Computed values

With DFT-LDA, we obtain for La3YTe4F4 [P2/m] (remark: doubtful: it includes the strain energy of another functional's geometry) a LaTeF–YTeF mixing energy (R-3m endmembers as reference) of 47.79 meV atom⁻¹. With HSE, we obtain for monoclinic LaY3Te4F4 [No. 10] (remark: doubtful: the cell and its end members may not have kept one structure) a LaTeF–YTeF mixing energy (R-3m endmembers as reference) of 45.55 meV atom⁻¹.